Calculated properties

At the DD-PBE0 level, interstitial H in amorphous InGaZnO4 of low density (5.24 g/cm³) (168-atom sample no. 4) (remark: a learned potential made the glass; not checked against measurements) shows a +1/-1 charge-state transition level measured downward from the CBM (each charge at its preferred site, non-hydride configurations excluded at -1) of -0.16 eV and a trap depth below E$_C$ of the (+1/-1) level, with the energetically preferred site taken for each charge of 0.21 eV.